First-principles data

## BiMgO5P (No. 14)
r²SCAN shifted to the HSE06 gap results
onset of direct absorption at 1 per μm: 5.57 eV
calculated onset above band gap: 0.20 eV
onset of direct absorption at 10 per μm: 5.79 eV
direct absorption at 589 nm: 0.00 per μm
efficiency of an ideal solar cell 0.5 μm thick by direct absorption: 0.0 %

## PtPd2 (No. 164)
DFT (r2SCAN) results
log moment slope with log volume: 3.07
hydrostatic bulk modulus: 208 GPa

## Au2ScLa2 (No. 127)
DFT (r2SCAN) results
volume: 27.0 Å³/atom

## Bi2Mg2Y (No. 164)
r²SCAN+rVV10 results
electrons per atom (filled shells, Y 4d): 2.2
band centre from the Fermi level (filled shells, Y 4d): -2.72 eV
electrons per atom (filled shells, Bi 6s): 1.7
band centre from the Fermi level (filled shells, Bi 6s): -12.13 eV
electrons per atom (filled shells, Bi 6p): 4.5
band centre from the Fermi level (filled shells, Bi 6p): -3.65 eV

## SnF3 (No. 2)
r²SCAN+rVV10 results
calculated band gap: 2.78 eV

## Ti2V3Cr (R-3m)
DFT (r2SCAN) results
absorption of a small sphere in water (400 to 700 nm): 11 μm²/μm³
absorption of a small sphere in water (700 to 1350 nm): 3.5 μm²/μm³

## Ca4BiNSe (Cmcm)
r²SCAN+rVV10 results
formation energy: -1.47 eV/atom

## ZnPdRhCa2 (No. 44)
DFT (r2SCAN) results
remark: metallic, and in good metals electrons carry most of the heat
bulk over shear modulus: 2.38
longitudinal sound speed: 4.52 km/s
transverse sound speed: 2.34 km/s
mean sound speed: 2.62 km/s
Debye temperature: 285 K
minimum lattice thermal conductivity: 0.68 W/(m K)

## Au5Sb (No. 12)
DFT (r2SCAN) results
colour CIELAB (L*): 86
colour CIELAB (a*): -1
colour CIELAB (b*): 5
colour CIELAB (C*): 5

## Pt3RuLa2Si4 (No. 115)
DFT (r2SCAN) results
interband ε2 (3 eV): 14
interband ε2 (5 eV): 9.1

## Cs4CaNi3F12 (R-3m)
r²SCAN+U shifted to the HSE06 gap results
onset of direct absorption at 1 per μm: 6.58 eV
calculated onset above band gap: 0.24 eV
onset of direct absorption at 10 per μm: 7.94 eV
direct absorption at 589 nm: 0.00 per μm
efficiency of an ideal solar cell 0.5 μm thick by direct absorption: 0.0 %

## UHTeI (No. 160)
r²SCAN+rVV10 results
field gradient Vzz (H): -0.44 ×10²¹ V/m²
field gradient's asymmetry (H): 0.00
quadrupole coupling size (H): 0.030 MHz
highest NQR line (H): 0.023 MHz
field gradient Vzz (Te): -6.32 ×10²¹ V/m²
field gradient's asymmetry (Te): 0.00

## Zn5Rh2Sr (No. 71)
DFT (r2SCAN) results
field gradient Vzz (Sr): 6.98 ×10²¹ V/m²
field gradient's asymmetry (Sr): 0.01
quadrupole coupling size (Sr): 51.5 MHz
highest NQR line (Sr): 8.58 MHz
field gradient Vzz (Rh): 1.66 ×10²¹ V/m²
field gradient's asymmetry (Rh): 0.97

## Cu2NiTaO6 (P1)
r²SCAN+U results
volume: 10.4 Å³/atom

## Mn2HgCuO6 (No. 12)
r²SCAN+U results
formation energy: -1.34 eV/atom

## La3Ni4Ge2Si2 (Immm)
DFT (r2SCAN) results
nearest neighbours (Ni–Si): 2.34 Å
nearest neighbours (Ni–Ge): 2.39 Å
nearest neighbours (La–Ni): 3.10 Å
nearest neighbours (La–Ge): 3.12 Å